{"formula": "InSiTe3", "case": "sheet, under an in-plane biaxial strain of -3%", "xc": "TASK", "remark": "doubtful", "hole mass (harmonic mean over directions) [m_e]": 0.324}
{"formula": "C3H12AlN", "sg": "R3m", "case": "3 GPa", "xc": "r²SCAN+D3(BJ)", "remark": "doubtful", "hole mass (harmonic mean over directions) [m_e]": 2.252}
{"formula": "Mg2Pb5S5Se2", "sg": "Cm", "case": "-3% strain applied along the [010] axis", "xc": "DFT-r2SCAN", "hole mass (harmonic mean over directions) [m_e]": 0.296, "energy relative to the unstrained cell [meV/atom]": 4.940, "uniaxial stress, positive in tension [GPa]": -2.099}
{"formula": "Hg3SbI3", "sg": "Pm", "xc": "DFT (LDA)", "remark": "doubtful: the gap is so narrow that the bands may be inverted", "hole mass (harmonic mean over directions) [m_e]": 0.053}